DFT results

Task: estimate the r2SCAN result for Cr<sub>2</sub>ZnGe [I4/mmm].
Answer: enthalpy of formation 0.03 eV/atom

Task: estimate the r2SCAN result for SrLa3SbSe4 [P21/m].
Answer: volume 30.8 Å³/atom